Calculated properties

HSE06 on r²SCAN geometries gives a Zn atom (neighbours O at 1.88, 1.89 and 1.89 Å; nearest metal In at 3.08 Å; 2.48 Å from the defect) at an O vacancy (charge +1; the missing O was bonded to 1 In and 3 Zn; nearest metals In at 2.0 Å, Zn at 2.4 Å, Zn at 2.5 Å, Zn at 2.7 Å and Zn at 3.7 Å) in amorphous multicomponent oxide with In, Ga and Zn cations in a mole ratio of 5:1:6 (remark: a learned potential made the glass; this form is never the stable one in HSE06) an integrated s spin density within the atom's PAW sphere of -0.001 electrons, a p-orbital spin population in the atom's PAW sphere of 0.003 electrons and an on-site d spin population (PAW sphere) of 0.006 electrons.
rev-vdW-DF2//r²SCAN+rVV10 predicts that the removal of one surface atom as ZnCl2(g) on rearranged form of amorphous InGaZnO4 with OH, after adsorbing 5.2 HCl per nm² (1.16 nm² cell) (remark: not checked against measurements; a rebuilt layer, which a real surface needn't reach; an upper bound; one patch of a glass that a learned potential made) has a ΔE_rem (minimum over sites found, any ligands supplied by the surface) of 2.24 eV.